Task: estimate the PET-OMat-S (machine-learned potential) result for Ba substituting for Rb in Rb2AcOsO6 (Fm-3m) (1 in 8).
Answer: substitution energy E<sub>sub</sub> -2.6 eV

Q: What does DFT (LDA) give for hexagonal CuNiMo (P-6m2)?
A: The electronic density of states near the Fermi level (within about 0.4 eV) is 0.475 states/eV per atom.

Q: What does DFT-PBEsol give for tetragonal Zn<sub>2</sub>CoSc<sub>3</sub> (P4/mmm) (remark: doubtful)?
A: The electronic density of states near the Fermi level (within about 0.2 eV) is 0.724 states/eV per atom.

Task: estimate the DFT-PBEsol result for monoclinic Cu<sub>7</sub>Au<sub>3</sub> (C2/m).
Answer: Debye temperature Θ<sub>D</sub> from the average sound velocity 276.6 K

Q: What does RS-DDH give for a neutral arsenic-on-zinc antisite in rhombohedral ZnCaAsH (R-3m) (56-atom supercell) (remark: doubtful: the k-mesh, or the interpolation on it, may be too coarse)?
A: The computed widest band gap in the vicinity of the Fermi level is 0.755 eV and the computed energy of the lowest unoccupied state relative to the highest occupied state is 0.755 eV.

Task: estimate the DFT-HSE06 result for the (100) surface of Zr2N2O (I4/mmm) (8.0 Å film).
Answer: E<sub>vac</sub> − E<sub>CBM</sub> 2.0 eV

Task: estimate the DFT (LDA) result for a neutral Pt vacancy in IrPtSi (F-43m) (48-atom cell).
Answer: electronic density of states near the Fermi level (within about 0.4 eV) 0.366 states/eV per atom

Task: estimate the DFT-HSE06 result for a neutral lithium vacancy in rhombohedral SnLiS<sub>2</sub> (R-3m) (28-atom supercell).
Answer: electronic density of states near the Fermi level (within about 0.4 eV) 0.304 states/eV per atom

Task: estimate the DFT (LDA) result for As substituting for N (site 3 of 5) in InGa5N5Sb (P3m1) (1 in 15) (remark: doubtful: it includes the strain energy of another functional's geometry).
Answer: substitution energy E<sub>sub</sub> 1.5 eV

Q: What does rVV10 give for In6Ga2Te3Se5 (P3m1)?
A: The a-axis lattice constant is 4.171 Å and the lattice parameter c is 33.67 Å.

Task: estimate the DFT-HSE06 result for tetragonal SnZn<sub>2</sub>GeAs<sub>4</sub>(100) surface (I-4) (5.7 Å slab).
Answer: E<sub>vac</sub> − E<sub>CBM</sub> 4.7 eV

Task: estimate the DFT-PBEsol result for monoclinic HgZnMg<sub>2</sub>Se<sub>4</sub> (Cm).
Answer: longitudinal sound velocity v<sub>l</sub> (polycrystalline) 3.833 km/s, transverse sound velocity v<sub>t</sub> of the polycrystalline aggregate 1.825 km/s and Debye temperature Θ<sub>D</sub> from the average sound velocity 206.8 K

Q: What does DFT-PBEsol give for monoclinic HgBa<sub>2</sub>AsSb(100) surface (P2<sub>1</sub>/m) (15.3 Å slab)?
A: The surface energy σ is 0.3 J/m².

Q: What does r2SCAN+D3(BJ)-ATM+SOC give for an aluminum-on-gallium substitution in tetragonal GaIr<sub>3</sub>Y<sub>2</sub>Si<sub>4</sub> (P-4m2) (1/4 substitution)?
A: The electronic density of states near the Fermi level (within about 0.4 eV) is 0.435 states/eV per atom.

Task: estimate the PET-MAD-S 1.6 (machine-learned potential) result for Cd2Hg2STe3 (R3m).
Answer: atomic volume 33 Å³ per atom

Task: estimate the DFT-PBEsol result for a neutral boron-on-germanium antisite in trigonal Ir<sub>3</sub>Sc<sub>3</sub>BGe<sub>2</sub> (P31m) (relative to the pure elements, supercell of 27 atoms).
Answer: formation energy 1.1 eV

Q: What does DFT (LDA) give for a neutral gold-on-nickel antisite in tetragonal AuNiCa<sub>2</sub>N (P4/mmm) (relative to the pure elements, supercell of 30 atoms) (remark: doubtful: it includes the strain energy of another functional's geometry)?
A: The formation energy is 0.7 eV.

Task: estimate the DFT-r2SCAN result for SrMgPd2Hg (F222).
Answer: electronic density of states near the Fermi level (within about 0.4 eV) 0.338 states/eV per atom

Task: estimate the PET-OMat-S (machine-learned potential) result for a titanium-on-rhodium substitution in B2 rhodium aluminide (1/16 substitution).
Answer: substitution energy E<sub>sub</sub> 2.5 eV

Task: estimate the DFT-PBEsol result for monoclinic Rh<sub>4</sub>Ti<sub>3</sub>HfSi<sub>4</sub> (Pm).
Answer: formation energy per atom -1.1 eV/atom

Q: What does HISS give for Al substituting for Fe (site 2 of 2) in Mn3Fe4 (R3) (1 in 20) (remark: doubtful: the cell isn't fully relaxed)?
A: The electronic density of states near the Fermi level (within about 0.4 eV) is 0.277 states/eV per atom, the spin polarisation in the vicinity of the Fermi level is -14.87 %, the total spin moment per cell is 120.5 Bohr magnetons and the largest local spin magnetic moment μ<sub>spin</sub> is 4.244 Bohr magnetons.

Task: estimate the DFT-r2SCAN result for the neutral boron interstitial in orthorhombic CuCo<sub>2</sub>Y<sub>5</sub> (Fmmm) (32-atom supercell).
Answer: max. displacement of host atoms 1.901 Å

Q: What does DFT-PBEsol give for orthorhombic Au<sub>2</sub>KRbS<sub>2</sub> (Amm2)?
A: The bulk modulus B is 15 GPa.

Task: estimate the DFT-PBEsol result for a zirconium-on-niobium substitution in rhombohedral GaNbF<sub>6</sub> (R-3) (1/4 substitution).
Answer: computed widest band gap in the vicinity of the Fermi level 1.688 eV and computed energy of the lowest unoccupied state relative to the highest occupied state 0.000 eV